Task: estimate the PET-OMAD-S+D3(BJ) (machine-learned potential) result for rhombohedral AgAlSSe [R3m] (+1.5% (0001) biaxial strain).
Answer: min. optical phonon freq. at Γ (imag. as negative) 47.53 cm⁻¹

Task: estimate the PET-OMAD-S (machine-learned potential) result for trigonal BeCd3S2Se2 [P3m1] (-0.5% (11-20) biaxial strain).
Answer: V/N 23 Å^3/atom

Task: estimate the MACE-MPA-0 (machine-learned potential) result for Pt5IrGe2Si [Pm].
Answer: incompressibility 172 GPa

Q: What does PET-OMat-S (machine-learned potential) give for Mo3Ru3Al5 [Cm] (-2.4% biaxial strain in the (001) plane)?
A: The strain energy is 13.00 meV/atom and the average in-plane stress (tensile positive) is -6.015 GPa.

Q: What does revTPSS give for rhombohedral RhNi [R-3m]?
A: The calculated energy band gap is 0.0 eV.

Q: What does PET-OMat-S (machine-learned potential) give for WC-type niobium nitride ((10-10)-plane biaxial strain: +2.4%, cell clamped out of plane)?
A: The strain energy is 30.42 meV/atom and the average in-plane stress (tensile positive) is 17.19 GPa.

Task: estimate the DFT-PBE result for monoclinic Pt3NiGe2Si2 [Pm] ((001)-plane biaxial strain: +2.4%, cell clamped out of plane).
Answer: near-Fermi-level density of states (DOS, window half-width ≈ 0.2 eV) 0.292 states/eV per atom, strain energy 17.57 meV/atom and average in-plane stress (tensile positive) 7.263 GPa

Task: estimate the PBE0@PBE result for monoclinic In2GaP3 [Cm] (-1.5% (001) biaxial strain).
Answer: calculated energy band gap 2.4 eV